Computed values

La1 Nb1 O8 Sc1 Ta1 in Cm was studied in RPBE (remark: doubtful: it includes the strain energy of another functional's geometry), where its alloy formation enthalpy from the Cm parent compounds LaScTa2O8 and LaScNb2O8 equals 1.469 meV/atom.